Task: estimate the r2SCAN with semicore states result for a Ga atom (bonded to 4 O at 1.80 to 1.89 Å) (the higher in coupling of 2 such) in a-InGaZnO$_4$ at a low density of 5.24 g/cm³ (quenched, defect-free, sample ID 2) (remark: such values missed their lab check; a learned potential made the glass).
Answer: ⁷¹Ga C_Q 30.6 MHz

Q: What does HSE06 on r2SCAN geometries give for a Ga atom (bonded to 4 O; 3.20 Å from the defect) at an O vacancy holding two H (charge 0; as two H on metals; the missing O was bonded to 3 Ga; nearest metals Ga at 1.8 Å, Ga at 1.8 Å, Ga at 2.5 Å, Ga at 3.1 Å and Ga at 3.5 Å) in a-Ga$_2$O$_3$ (remark: such values missed their lab check; a learned potential made the glass)?
A: The ⁷¹Ga C_Q is 25.1 MHz.

Task: estimate the LAK on r2SCAN geometries result for a Ga atom (neighbours O at 1.87, 1.89, 1.92 and 2.00 Å; H at 1.68 Å; nearest metal Ga at 2.94 Å; 1.68 Å from the defect) at an O vacancy holding two H (charge +2; as one H on metal and a hydroxyl; the missing O was bonded to 1 In and 2 Ga; nearest metals Ga at 2.0 Å, In at 2.0 Å, Ga at 2.5 Å, Zn at 3.5 Å and Ga at 3.5 Å) in non-crystalline In–Ga–Zn oxide with [In]:[Ga]:[Zn] = 2:3:1 (remark: such values missed their lab check; a learned potential made the glass).
Answer: ⁷¹Ga C_Q 16.0 MHz and η (EFG) 0.53

Task: estimate the HSE06 on r2SCAN geometries result for a Ga atom (with a share of the trapped electrons; neighbours O at 1.94, 1.96, 1.96 and 1.98 Å; nearest metal Ga at 2.58 Å; 1.76 Å from the defect) at an O vacancy (charge 0; the missing O was bonded to 2 Ga and 1 Zn; nearest metals Ga at 1.6 Å, Ga at 1.8 Å, Zn at 2.5 Å, Ga at 3.0 Å and Ga at 3.3 Å) in a-Ga-Zn-O (cation ratio Ga:Zn = 5:1) (remark: such values missed their lab check; a learned potential made the glass).
Answer: ⁷¹Ga C_Q 20.0 MHz and η (EFG) 0.39